Calculated properties

With DFT (r2SCAN), we obtain for tetragonal La<sub>2</sub>Ac<sub>2</sub>AlN<sub>3</sub> (I4mm, tetragonal) a formation energy per atom of -1.1 eV/atom. Calculations on tetragonal Rh<sub>2</sub>Ir<sub>2</sub>Pt<sub>4</sub>P<sub>3</sub> (I4<sub>1</sub>md, tetragonal) with DFT (r2SCAN) yield a magnetic moment of 0.0 μ_B/atom. Calculations on PbBi22TcAs8Se24 (P1) with r2SCAN+rVV10 yield a formation energy per atom of -0.3 eV/atom. With DFT (r2SCAN), we obtain for trigonal Li<sub>2</sub>TcO<sub>3</sub>F<sub>3</sub> (P31m, trigonal) a density of 3.81 g/cm3, a formation energy ΔE<sub>cp</sub> relative to the most competing phases of -1 meV/atom and a cohesive energy of the solid of 4.59 eV/atom. With hybrid DFT (HSE06), we obtain for monoclinic LiZnGe<sub>3</sub>N<sub>5</sub> (P2<sub>1</sub>, monoclinic) a calculated minimum direct band gap of 3.41 eV and a bandgap calculated with spin–orbit coupling (SOC) of 3.36 eV. With DFT (r2SCAN), we obtain for orthorhombic NaAu<sub>2</sub>In<sub>3</sub> (Cmcm, orthorhombic) a formation energy per atom of -0.3 eV/atom. Calculations on hexagonal K<sub>2</sub>TaSe<sub>2</sub> (P6<sub>3</sub>/mmc, hexagonal) with r2SCAN+rVV10 yield an exfoliation energy of 47.1 meV/Å^2 and an exfoliation energy excluding the vdW contribution of 40.5 meV/Å^2. Calculations on cubic ScCuSb (F-43m, cubic) (compare: mixture) with PBEsol against the same mixture relaxed again yield an E(compound) − E(competing-phase mixture) in PBEsol of 122 meV/atom. With DFT (r2SCAN), we obtain for triclinic Sn(PO<sub>4</sub>)(OH)·H<sub>2</sub>O (001) (P-1, triclinic) a VBM depth below vacuum of 6.5 eV. With r2SCAN, against HSE06's band edges, we obtain for an oxygen vacancy defect in monoclinic ThZrO<sub>4</sub> (C2/c, monoclinic) an acceptor ionization energy ΔE<sub>A</sub> from the valence band edge of 5.20 eV and a min(E<sub>T</sub> − E<sub>V</sub>, E<sub>C</sub> − E<sub>T</sub>) for the deepest defect level of 2.29 eV. With r2SCAN+U+rVV10, we obtain for rhombohedral TlCu<sub>3</sub>O<sub>2</sub> (R-3m, rhombohedral) a magnetic moment of 0.0 μ_B/atom. Calculations on CrTa12O33 (C2) with DFT (r2SCAN) yield a formation energy per atom of -3.0 eV/atom. Calculations on cubic BaIr<sub>2</sub> (P4<sub>1</sub>32, cubic) with DFT (r2SCAN) yield an average volume per atom of 26 Å^3/atom. With DFT (r2SCAN), we obtain for monoclinic W<sub>5</sub>Mo<sub>4</sub>Re<sub>3</sub>Si<sub>24</sub> (C2/m, monoclinic) an elastic shear modulus of 187 GPa and an E-modulus of 441 GPa. With r2SCAN+rVV10, we obtain for monoclinic BiNiFeSbS<sub>2</sub> (10-2) (P2<sub>1</sub>, monoclinic) a vacuum work function of 4.5 eV. Calculations on rhombohedral Ba<sub>2</sub>NiPtO<sub>6</sub> (R-3m, rhombohedral) with r2SCAN+U (remark: the magnetic order is undecided) yield a highest magnetic moment on any atom of 1.67 μB, a J<sub>s</sub> of 0.00 T, a Fermi-level spin polarization magnitude of 100 % and an energy advantage of parallel spin alignment over the best alternative arrangement of 2 meV per magnetic atom.